Relaxed structures from a DFT study of Ge on P's site at the B core of the 30° Shockley partial in BP (F-43m)

They can include metastable forms and reference structures, such as a clean host or a free molecule. Learned potentials proposed many of the starting structures, and made any amorphous part.

The defect in the dipole's cell (B288GeP287, charge +1), relaxed in r2SCAN:
576
Lattice="17.1489 -15.7539 0.7958 16.2748 15.7539 -0.6512 0 0 12.8304" pbc="T T T"
B 10.003 5.545 -0.211
P 10.006 7.532 -0.241
B 11.878 8.184 -0.154
B 22.993 8.189 -0.202
P 13.768 4.908 -0.1
P 19.33 4.913 -0.084
B 15.622 5.561 -0.081
B 21.168 5.574 -0.129
P 15.606 7.525 -0.095
P 21.153 7.529 -0.139
B 17.459 8.177 -0.093
P 17.466 10.14 -0.072
P 11.896 10.16 -0.135
B 13.77 10.804 -0.079
B 19.316 10.791 -0.091
P 17.538 2.291 -0.01
B 13.815 2.943 -0.045
B 19.371 2.952 -0.036
P 13.817 12.771 -0.016
P 19.342 12.754 -0.039
B 15.689 13.429 0.006
P 10.334 -0.367 0.146
P 15.789 -0.332 0.09
B 12.126 0.313 0.077
B 17.62 0.326 0.074
B 10.367 -2.344 0.242
B 21.474 -2.28 0.231
P 23.423 -5.557 0.375
B 8.578 -5.027 0.375
P 8.58 -3.115 0.372
P 25.306 -2.91 0.441
P 6.719 -5.628 0.464
B 25.301 -4.897 0.477
B 4.905 -2.348 0.569
B 27.215 -2.27 0.73
P 4.957 -0.353 0.701
B 3.175 0.333 0.783
P 32.962 -0.337 0.918
B 31.144 0.334 0.96
P 3.362 2.31 0.956
B 5.262 2.951 1.032
P 27.354 -0.295 1.075
P 5.304 4.921 1.104
B 27.594 3.02 1.219
P 27.616 4.962 1.25
B 7.186 5.548 1.26
B 9.073 8.199 1.334
P 9.143 2.239 1.432
P 25.761 2.387 1.402
P 10.961 4.898 1.427
B 23.93 5.606 1.366
P 23.922 7.547 1.374
B 11.001 2.927 1.492
B 22.129 2.975 1.505
P 16.556 4.907 1.532
P 22.098 4.932 1.463
B 12.823 5.559 1.484
B 18.401 5.562 1.52
P 12.814 7.53 1.466
P 18.384 7.523 1.507
B 14.676 8.18 1.504
B 20.229 8.175 1.476
P 14.69 10.148 1.526
P 20.23 10.13 1.494
B 16.55 10.8 1.541
P 7.673 -0.542 1.596
P 14.76 2.287 1.584
P 20.306 2.3 1.571
B 16.602 2.945 1.582
P 16.591 12.766 1.599
B 18.447 13.425 1.59
P 14.962 -13.436 1.747
B 16.82 -12.772 1.74
P 13.024 -0.343 1.715
P 18.558 -0.328 1.691
P 24.058 -0.285 1.687
B 9.383 0.291 1.716
B 14.854 0.323 1.686
B 20.378 0.334 1.667
P 16.865 -10.808 1.803
B 18.727 -10.155 1.823
B 13.183 -10.142 1.848
P 18.744 -8.187 1.85
B 15.034 -7.531 1.842
P 15.02 -5.571 1.834
B 16.865 -4.914 1.826
P 11.288 -2.98 1.848
P 16.821 -2.951 1.782
B 13.113 -2.306 1.79
B 18.665 -2.293 1.783
P 13.189 -8.187 1.868
B 20.607 -7.537 1.893
P 20.601 -5.566 1.879
B 11.32 -4.939 1.884
B 22.463 -4.907 1.942
P 22.43 -2.934 1.88
B 24.282 -2.243 1.935
P 24.354 -8.215 2.037
B 9.497 -7.565 1.963
P 9.49 -5.622 1.971
B 7.649 -2.438 1.962
B 25.753 0.53 1.98
P 26.24 -5.569 2.112
B 5.798 -4.981 2.09
P 5.81 -3.037 2.124
B 28.119 -4.93 2.255
P 28.159 -2.957 2.321
B 6.027 0.295 2.275
B 30.058 -2.317 2.391
P 2.265 -0.342 2.368
B 0.448 0.332 2.411
P 30.239 -0.337 2.549
B 28.458 0.335 2.624
P 6.213 2.259 2.628
P 28.51 2.329 2.767
B 8.13 2.866 2.943
P 8.132 4.868 2.908
B 26.697 5.616 2.875
B 24.835 3.114 2.967
P 24.837 5.014 2.964
B 10.005 5.543 2.998
P 10.007 7.531 2.968
B 22.999 8.183 3.005
P 11.959 2.275 3.144
P 23.051 2.333 3.109
P 13.766 4.906 3.108
P 19.335 4.913 3.124
B 15.62 5.56 3.127
B 21.173 5.575 3.078
P 15.606 7.525 3.112
P 21.155 7.53 3.068
B 11.877 8.185 3.056
B 17.46 8.179 3.114
P 17.47 10.143 3.134
P 11.894 10.163 3.076
B 13.768 10.805 3.132
B 19.322 10.796 3.115
B 23.084 0.351 3.232
P 17.543 2.29 3.198
B 13.81 2.94 3.164
B 19.376 2.951 3.172
P 13.812 12.773 3.196
P 19.358 12.76 3.165
B 15.683 13.43 3.219
P 17.724 -13.438 3.334
P 15.801 -0.332 3.298
P 21.297 -0.318 3.297
B 12.067 0.313 3.307
B 17.628 0.327 3.282
B 14.071 -12.763 3.377
B 19.598 -12.776 3.361
P 14.1 -10.802 3.432
P 19.649 -10.81 3.428
B 15.949 -10.148 3.417
P 15.96 -8.185 3.442
B 17.813 -7.532 3.449
P 17.801 -5.568 3.44
B 14.09 -4.919 3.437
P 14.05 -2.959 3.396
P 19.611 -2.95 3.412
B 15.884 -2.296 3.374
B 21.456 -2.282 3.437
P 10.232 -0.374 3.376
B 21.523 -10.167 3.491
P 10.426 -8.201 3.542
P 21.545 -8.191 3.513
B 12.265 -7.537 3.484
P 12.253 -5.583 3.477
B 19.654 -4.914 3.463
B 10.352 -2.33 3.454
B 23.417 -7.541 3.606
P 23.422 -5.553 3.578
B 8.554 -4.962 3.588
P 8.54 -3.001 3.587
P 25.307 -2.879 3.619
P 6.717 -5.622 3.672
B 25.297 -4.877 3.663
B 4.938 -2.35 3.774
B 27.237 -2.269 3.916
P 5.077 -0.371 3.882
B 25.798 0.529 3.871
B 3.247 0.323 3.96
P 32.943 -0.337 4.146
P 27.478 -0.3 4.178
B 31.124 0.334 4.192
P 3.375 2.304 4.155
B 5.269 2.943 4.228
P 5.308 4.918 4.306
B 27.614 3.029 4.396
P 27.623 4.968 4.449
P 25.791 2.391 4.464
B 7.189 5.548 4.465
B 9.07 8.209 4.537
P 9.117 2.23 4.649
P 10.956 4.892 4.636
B 23.93 5.615 4.597
P 23.922 7.553 4.597
B 10.989 2.918 4.702
B 22.133 2.974 4.716
P 16.557 4.908 4.739
P 22.1 4.933 4.675
B 12.821 5.555 4.692
B 18.401 5.564 4.725
P 12.813 7.527 4.673
P 18.383 7.523 4.713
B 14.677 8.178 4.711
B 20.227 8.178 4.682
P 14.692 10.146 4.732
P 20.227 10.129 4.702
B 16.553 10.799 4.747
P 24.183 -0.27 4.765
P 14.763 2.287 4.79
P 20.31 2.299 4.783
B 16.603 2.946 4.788
P 16.597 12.765 4.802
B 18.454 13.424 4.792
P 13.041 -0.342 4.906
P 18.562 -0.329 4.907
B 14.864 0.324 4.883
B 20.383 0.334 4.885
P 14.961 -13.434 4.961
B 16.819 -12.771 4.954
P 16.865 -10.806 5.013
B 18.726 -10.152 5.032
P 15.021 -5.569 5.043
B 16.865 -4.913 5.035
P 11.293 -2.98 5.048
P 16.821 -2.951 4.992
B 13.116 -2.305 4.993
B 18.663 -2.293 4.994
B 9.275 0.279 4.986
B 13.188 -10.137 5.053
P 13.192 -8.184 5.076
P 18.745 -8.184 5.058
B 15.036 -7.529 5.05
B 20.609 -7.533 5.101
P 20.605 -5.56 5.086
B 11.322 -4.939 5.086
B 22.47 -4.897 5.145
P 22.443 -2.92 5.079
B 24.308 -2.225 5.122
P 24.354 -8.213 5.242
B 9.498 -7.563 5.159
P 9.492 -5.622 5.159
P 26.232 -5.551 5.314
B 5.793 -4.985 5.303
P 5.797 -3.044 5.35
B 7.623 -2.43 5.26
B 28.113 -4.92 5.464
P 28.148 -2.943 5.534
B 5.912 0.314 5.549
B 30.044 -2.31 5.604
P 2.296 -0.343 5.553
B 0.479 0.333 5.6
P 7.613 -0.537 5.663
P 30.166 -0.326 5.781
P 6.188 2.272 5.85
B 28.327 0.36 5.854
P 28.472 2.338 5.976
P 8.127 4.873 6.117
B 26.704 5.61 6.08
B 8.119 2.876 6.155
B 24.9 2.976 6.156
P 24.87 4.943 6.163
B 10.003 5.546 6.204
P 10.006 7.534 6.171
B 22.993 8.192 6.212
P 11.968 2.276 6.347
P 23.082 2.322 6.304
P 13.768 4.908 6.315
P 19.331 4.915 6.33
B 15.622 5.561 6.334
B 21.166 5.584 6.279
P 15.606 7.525 6.32
P 21.152 7.533 6.273
B 11.878 8.185 6.26
B 17.459 8.178 6.322
P 17.467 10.141 6.343
P 11.897 10.161 6.277
B 13.771 10.804 6.335
B 19.317 10.792 6.324
B 23.227 0.364 6.388
P 17.541 2.291 6.405
B 13.815 2.943 6.37
B 19.374 2.954 6.375
P 13.819 12.771 6.396
P 19.342 12.754 6.376
B 15.691 13.43 6.421
P 17.736 -13.437 6.538
P 15.793 -0.332 6.509
P 21.38 -0.315 6.477
B 12.126 0.314 6.494
B 17.624 0.328 6.491
B 14.054 -12.767 6.587
B 19.606 -12.778 6.564
P 14.095 -10.803 6.64
P 19.653 -10.811 6.633
B 15.947 -10.149 6.625
P 15.961 -8.185 6.65
P 17.805 -5.565 6.647
B 14.088 -4.918 6.646
P 14.047 -2.957 6.605
P 19.622 -2.943 6.617
B 15.882 -2.295 6.583
B 21.474 -2.277 6.64
P 10.333 -0.367 6.562
B 21.527 -10.168 6.696
P 10.422 -8.196 6.749
P 21.547 -8.191 6.719
B 12.264 -7.536 6.691
B 17.815 -7.53 6.657
P 12.249 -5.581 6.685
B 19.66 -4.909 6.67
B 10.367 -2.343 6.657
B 23.418 -7.538 6.813
P 23.422 -5.548 6.785
B 8.579 -5.026 6.79
P 8.58 -3.114 6.787
P 25.298 -2.859 6.835
P 6.719 -5.626 6.879
B 25.293 -4.865 6.872
B 4.905 -2.347 6.984
B 27.217 -2.255 7.139
P 4.956 -0.352 7.116
B 3.174 0.333 7.198
P 32.97 -0.337 7.332
B 31.157 0.335 7.371
P 3.363 2.311 7.371
B 5.263 2.952 7.447
P 27.387 -0.283 7.476
P 5.304 4.923 7.519
B 27.605 3.029 7.628
P 27.622 4.969 7.663
B 7.187 5.551 7.675
B 9.072 8.206 7.742
P 9.143 2.24 7.847
P 25.772 2.412 7.794
P 10.961 4.899 7.841
B 23.933 5.615 7.778
P 23.922 7.554 7.789
B 11 2.928 7.907
B 22.133 2.997 7.897
P 16.557 4.908 7.947
P 22.098 4.944 7.867
B 12.823 5.56 7.899
B 18.402 5.564 7.934
P 12.813 7.53 7.88
P 18.384 7.523 7.922
B 14.676 8.181 7.919
B 20.229 8.176 7.891
P 14.69 10.148 7.941
P 20.23 10.13 7.909
P 7.673 -0.541 8.011
P 14.761 2.288 7.999
P 20.315 2.305 7.981
B 16.603 2.945 7.996
B 16.551 10.8 7.957
P 16.592 12.766 8.014
B 18.447 13.425 8.006
P 13.025 -0.342 8.131
P 18.583 -0.326 8.102
P 24.089 -0.256 8.061
B 9.383 0.291 8.132
B 14.855 0.324 8.101
B 20.419 0.343 8.068
P 14.969 -13.434 8.16
B 16.824 -12.771 8.157
P 16.868 -10.806 8.218
B 18.729 -10.153 8.239
P 15.023 -5.568 8.249
B 16.869 -4.911 8.241
P 16.828 -2.947 8.198
B 13.114 -2.305 8.206
B 18.675 -2.289 8.198
B 13.188 -10.137 8.262
P 13.192 -8.183 8.283
P 18.747 -8.185 8.265
B 15.037 -7.528 8.257
B 20.61 -7.533 8.308
P 20.607 -5.56 8.294
B 11.321 -4.938 8.3
P 11.289 -2.979 8.264
P 22.441 -2.921 8.291
B 25.789 0.554 8.333
P 24.354 -8.211 8.45
B 9.498 -7.561 8.378
P 9.491 -5.62 8.386
B 22.469 -4.896 8.355
B 7.649 -2.437 8.378
B 24.291 -2.22 8.353
P 26.239 -5.556 8.515
B 5.798 -4.981 8.506
P 5.81 -3.037 8.539
B 28.121 -4.928 8.665
P 28.162 -2.955 8.729
B 6.026 0.295 8.691
B 30.062 -2.318 8.803
P 2.266 -0.342 8.784
B 0.45 0.332 8.828
P 30.257 -0.339 8.961
B 28.482 0.332 9.022
P 6.213 2.259 9.043
P 28.514 2.327 9.176
P 8.132 4.869 9.322
B 26.699 5.618 9.288
B 8.13 2.867 9.358
B 24.841 3.123 9.368
P 24.838 5.023 9.377
B 10.005 5.546 9.411
P 10.006 7.535 9.38
B 23 8.183 9.421
P 23.039 2.37 9.5
P 13.766 4.906 9.523
P 19.335 4.914 9.537
B 15.62 5.56 9.542
B 21.175 5.574 9.491
P 15.606 7.525 9.527
P 21.156 7.529 9.483
B 11.877 8.186 9.47
B 17.46 8.178 9.53
P 17.47 10.142 9.55
P 11.894 10.163 9.489
B 13.767 10.805 9.547
B 19.322 10.795 9.531
B 23.101 0.44 9.559
P 11.959 2.275 9.559
P 17.547 2.292 9.611
B 13.81 2.941 9.579
B 19.381 2.952 9.583
P 13.812 12.772 9.611
P 19.358 12.759 9.581
B 15.683 13.429 9.635
P 15.807 -0.331 9.71
P 21.335 -0.304 9.722
B 12.067 0.313 9.721
B 17.641 0.328 9.692
P 17.726 -13.437 9.75
B 14.074 -12.762 9.791
B 19.599 -12.776 9.777
P 14.101 -10.801 9.846
P 19.65 -10.809 9.844
B 15.951 -10.147 9.832
P 14.052 -2.957 9.811
P 19.626 -2.939 9.829
B 15.888 -2.295 9.788
P 10.232 -0.374 9.791
B 21.524 -10.166 9.906
P 15.962 -8.183 9.857
P 21.547 -8.188 9.928
B 12.267 -7.535 9.898
B 17.817 -7.529 9.864
P 12.254 -5.581 9.892
P 17.806 -5.563 9.855
B 14.092 -4.918 9.852
B 19.663 -4.908 9.878
B 10.352 -2.33 9.869
B 21.484 -2.268 9.856
P 10.426 -8.198 9.957
B 23.418 -7.539 10.021
P 23.427 -5.547 9.992
B 8.554 -4.961 10.003
P 8.54 -3 10.003
P 25.32 -2.882 10.044
P 6.717 -5.622 10.088
B 25.306 -4.883 10.074
B 4.938 -2.35 10.189
B 25.867 0.55 10.153
B 27.247 -2.284 10.327
P 5.077 -0.371 10.299
B 3.247 0.323 10.377
P 27.49 -0.313 10.574
P 32.944 -0.337 10.565
B 31.123 0.333 10.61
P 3.375 2.304 10.571
B 5.27 2.942 10.644
P 5.309 4.918 10.721
B 27.615 3.017 10.806
P 25.767 2.375 10.866
P 27.614 4.962 10.863
B 7.189 5.548 10.88
B 23.931 5.609 11.014
P 23.922 7.551 11.014
B 9.071 8.205 10.953
P 9.117 2.23 11.063
B 10.988 2.919 11.117
B 22.132 2.973 11.133
P 10.956 4.894 11.051
P 22.099 4.933 11.092
B 12.82 5.556 11.107
B 18.402 5.562 11.141
P 12.812 7.527 11.088
P 18.383 7.522 11.129
B 14.676 8.178 11.127
B 20.228 8.174 11.099
P 14.691 10.146 11.148
P 20.227 10.128 11.119
Ge 24.199 -0.276 11.236
P 14.763 2.288 11.203
P 20.307 2.304 11.199
B 16.604 2.945 11.202
P 16.557 4.908 11.153
B 16.552 10.799 11.163
P 16.595 12.765 11.218
B 18.453 13.424 11.208
P 13.042 -0.342 11.319
P 18.566 -0.327 11.32
B 14.865 0.324 11.295
B 20.395 0.34 11.3
P 14.959 -13.435 11.376
B 16.818 -12.771 11.37
P 16.864 -10.806 11.428
B 18.727 -10.152 11.448
B 16.868 -4.913 11.449
P 16.823 -2.949 11.406
B 13.117 -2.306 11.407
B 18.67 -2.291 11.407
B 9.275 0.279 11.401
B 13.187 -10.142 11.467
P 13.188 -8.186 11.491
P 18.746 -8.182 11.473
B 15.036 -7.53 11.465
B 20.612 -7.533 11.517
P 15.02 -5.569 11.457
P 20.608 -5.556 11.502
B 11.322 -4.939 11.501
P 11.292 -2.98 11.463
P 22.461 -2.909 11.508
B 9.497 -7.565 11.575
P 9.492 -5.623 11.575
B 22.477 -4.9 11.565
B 24.374 -2.325 11.602
P 24.354 -8.213 11.657
P 26.235 -5.557 11.731
B 5.793 -4.986 11.718
B 7.623 -2.43 11.675
P 5.797 -3.044 11.765
B 28.114 -4.925 11.881
P 28.15 -2.948 11.951
B 30.042 -2.313 12.02
P 2.295 -0.343 11.97
B 0.476 0.331 12.018
B 5.912 0.313 11.964
P 7.613 -0.538 12.079
P 30.152 -0.328 12.197
B 28.3 0.354 12.275
P 6.188 2.272 12.265
P 28.457 2.33 12.395
P 8.127 4.872 12.533
B 26.7 5.601 12.497
B 8.12 2.875 12.57
B 24.891 2.947 12.583
P 24.866 4.927 12.581
P 23.06 2.313 12.734
P 11.968 2.276 12.762
P 21.341 -0.312 12.924
B 23.154 0.368 12.89
P 17.734 -13.438 12.954
B 14.046 -12.771 13.001
B 19.605 -12.779 12.979
P 19.652 -10.812 13.048
B 15.944 -10.151 13.04
P 14.045 -2.958 13.019
P 19.617 -2.944 13.033
B 15.881 -2.296 12.996
P 14.089 -10.807 13.056
B 21.525 -10.171 13.111
P 15.958 -8.186 13.065
P 21.546 -8.193 13.135
B 12.262 -7.54 13.107
B 17.814 -7.532 13.072
P 12.247 -5.583 13.1
P 17.803 -5.566 13.062
B 14.087 -4.92 13.061
B 19.66 -4.912 13.085
P 10.419 -8.202 13.165
B 23.416 -7.546 13.23
